Computed values

## chalcopyrite zinc germanium phosphide(110) in I-42d, No. 122, slab thickness = 5.8 Å
DFT (LDA) results
computed minimum direct band gap: 0.309 eV
experiment: bulk ZnGeP2 (chalcopyrite, I-42d): smallest direct gap 2.37 eV (300 K, A transition, pseudodirect material)

## Ge₃C(11-20) in P3m1, No. 156, slab thickness = 7.2 Å
DFT-PBEsol results
remark: doubtful: the gap is so narrow that the bands may be crossed or inverted
computed minimum direct band gap: 0.416 eV

## BaHfTe₃ in Pnma, No. 62
DFT-PBE results
computed minimum direct band gap: 0.229 eV

## silver nitrite in Imm2, No. 44
HSE06@PBE results
computed minimum direct band gap: 3.292 eV

## CsGaS₂-mC16(001), slab thickness = 8.3 Å
PBEsol+D3 results
computed minimum direct band gap: 2.723 eV

## ferroelectric lithium tantalate(11-20), slab thickness = 10.4 Å
PBE0@PBE results
computed minimum direct band gap: 5.973 eV
experiment: bulk LiTaO3 (R3c): smallest direct gap 4.9 eV (298 K)

## MoSeTe in P-3m1, No. 164, atomically thin sheet, N = 2 layers
HSE06@PBE results
computed minimum direct band gap: 1.860 eV

## hafnia, (001)-oriented film, approx. thickness 8 Å, S instead of the outermost O
DFT-HSE06 results
computed minimum direct band gap: 3.137 eV